According to r2SCAN meta-GGA, tetragonal GaMnSi (I4/mmm, tetragonal) has a minimum over directions of the phonon-limited resistivity ρ at room temperature (r2SCAN, with SOC correction if any) of 27.65 μΩ·cm.
According to r2SCAN meta-GGA, beta1-AlCu3 has a minimum over directions of the phonon-limited resistivity ρ at room temperature (r2SCAN, with SOC correction if any) of 4.42 μΩ·cm.
At the r2SCAN meta-GGA level, ZrTi4C5 (R-3m) (spin-orbit: if heavy) shows a minimum over directions of the phonon-limited resistivity ρ at room temperature (r2SCAN, with SOC correction if any) of 14.25 μΩ·cm, a maximum-to-minimum directional resistivity ratio from r2SCAN with any spin-orbit coupling correction of 1.05, a Ziman resistivity ρe-ph at T = 77 K (r²SCAN plus SOC correction, if any) of 0.57 μΩ·cm, a phonon-limited (1/ρ)(dρ/dT) at room temperature of 0.537 % per K, an electron transport relaxation time τtr at room temperature (Drude model, r2SCAN, incl. any SOC correction) of 25.6 fs and a plasma frequency ωp (r²SCAN, with any spin-orbit correction) of 3.64 eV.
According to r2SCAN meta-GGA, tetragonal Zr4ScC4O (I4/mmm, tetragonal) has a minimum over directions of the phonon-limited resistivity ρ at room temperature (r2SCAN, with SOC correction if any) of 14.82 μΩ·cm.
According to r2SCAN meta-GGA, MgZr3N4 (Pm-3m) (spin-orbit: if heavy) has a minimum over directions of the phonon-limited resistivity ρ at room temperature (r2SCAN, with SOC correction if any) of 16.82 μΩ·cm, a maximum-to-minimum directional resistivity ratio from r2SCAN with any spin-orbit coupling correction of 1.00, a Ziman resistivity ρe-ph at T = 77 K (r²SCAN plus SOC correction, if any) of 1.33 μΩ·cm, a r2SCAN phonon-limited temperature coefficient of resistivity α at room temperature with any correction for spin-orbit coupling of 0.447 % per K, an electron transport relaxation time τtr at room temperature (Drude model, r2SCAN, incl. any SOC correction) of 7.3 fs and a plasma frequency ωp (r²SCAN, with any spin-orbit correction) of 6.32 eV.
At the r2SCAN meta-GGA level, hexagonal Ti2ScYB8 (P6/mmm, hexagonal) (spin-orbit: if heavy) shows a minimum over directions of the phonon-limited resistivity ρ at room temperature (r2SCAN, with SOC correction if any) of 7.40 μΩ·cm, a maximum-to-minimum directional resistivity ratio from r2SCAN with any spin-orbit coupling correction of 1.67, a phonon-limited electrical resistivity at 77 K from the Ziman formula of 0.32 μΩ·cm, a r2SCAN phonon-limited temperature coefficient of resistivity α at room temperature with any correction for spin-orbit coupling of 0.532 % per K, an electron transport relaxation time τtr at room temperature (Drude model, r2SCAN, incl. any SOC correction) of 22.5 fs and a plasma frequency ωp (r²SCAN, with any spin-orbit correction) of 5.04 eV.
At the r2SCAN meta-GGA level, trigonal Ti2ScN3 (P-3m1, trigonal) (spin-orbit: if heavy) shows a minimum over directions of the phonon-limited resistivity ρ at room temperature (r2SCAN, with SOC correction if any) of 24.11 μΩ·cm, a maximum-to-minimum directional resistivity ratio from r2SCAN with any spin-orbit coupling correction of 1.55, a Ziman resistivity ρe-ph at T = 77 K (r²SCAN plus SOC correction, if any) of 2.06 μΩ·cm, a r2SCAN phonon-limited temperature coefficient of resistivity α at room temperature with any correction for spin-orbit coupling of 0.448 % per K, an electron transport relaxation time τtr at room temperature (Drude model, r2SCAN, incl. any SOC correction) of 6.8 fs and a plasma frequency ωp (r²SCAN, with any spin-orbit correction) of 5.12 eV.
At the r2SCAN meta-GGA level, orthorhombic AlZnCu4 (Amm2, orthorhombic) (spin-orbit: if heavy) shows a minimum over directions of the phonon-limited resistivity ρ at room temperature (r2SCAN, with SOC correction if any) of 3.61 μΩ·cm, a maximum-to-minimum directional resistivity ratio from r2SCAN with any spin-orbit coupling correction of 1.35, a Ziman resistivity ρe-ph at T = 77 K (r²SCAN plus SOC correction, if any) of 0.63 μΩ·cm, a r2SCAN phonon-limited temperature coefficient of resistivity α at room temperature with any correction for spin-orbit coupling of 0.368 % per K, an electron transport relaxation time τtr at room temperature (Drude model, r2SCAN, incl. any SOC correction) of 17.0 fs and a plasma frequency ωp (r²SCAN, with any spin-orbit correction) of 8.23 eV.
According to r2SCAN meta-GGA, hexagonal RuB (P63/mmc, hexagonal) has a minimum over directions of the phonon-limited resistivity ρ at room temperature (r2SCAN, with SOC correction if any) of 13.67 μΩ·cm.
According to r2SCAN meta-GGA, monoclinic CuNiP4 (P2/m, monoclinic) (spin-orbit: if heavy) has a minimum over directions of the phonon-limited resistivity ρ at room temperature (r2SCAN, with SOC correction if any) of 10.74 μΩ·cm, a maximum-to-minimum directional resistivity ratio from r2SCAN with any spin-orbit coupling correction of 1.41, a phonon-limited electrical resistivity at 77 K from the Ziman formula of 1.26 μΩ·cm, a r2SCAN phonon-limited temperature coefficient of resistivity α at room temperature with any correction for spin-orbit coupling of 0.405 % per K, an electron transport relaxation time τtr at room temperature (Drude model, r2SCAN, incl. any SOC correction) of 18.7 fs and a plasma frequency ωp (r²SCAN, with any spin-orbit correction) of 4.61 eV.
At the r2SCAN meta-GGA level, cubic GaLi3H (Pm-3m, cubic) (spin-orbit: if heavy) shows a minimum over directions of the phonon-limited resistivity ρ at room temperature (r2SCAN, with SOC correction if any) of 19.35 μΩ·cm, a maximum-to-minimum directional resistivity ratio from r2SCAN with any spin-orbit coupling correction of 1.00, a Ziman resistivity ρe-ph at T = 77 K (r²SCAN plus SOC correction, if any) of 2.96 μΩ·cm, a r2SCAN phonon-limited temperature coefficient of resistivity α at room temperature with any correction for spin-orbit coupling of 0.427 % per K, an electron transport relaxation time τtr at room temperature (Drude model, r2SCAN, incl. any SOC correction) of 7.2 fs and a plasma frequency ωp (r²SCAN, with any spin-orbit correction) of 5.91 eV.
According to r2SCAN meta-GGA, Zr2C (R-3m) (spin-orbit: if heavy) has a minimum over directions of the phonon-limited resistivity ρ at room temperature (r2SCAN, with SOC correction if any) of 20.87 μΩ·cm, a maximum-to-minimum directional resistivity ratio from r2SCAN with any spin-orbit coupling correction of 2.13, a phonon-limited electrical resistivity at 77 K from the Ziman formula of 2.79 μΩ·cm, a r2SCAN phonon-limited temperature coefficient of resistivity α at room temperature with any correction for spin-orbit coupling of 0.410 % per K, an electron transport relaxation time τtr at room temperature (Drude model, r2SCAN, incl. any SOC correction) of 12.4 fs and a plasma frequency ωp (r²SCAN, with any spin-orbit correction) of 3.95 eV.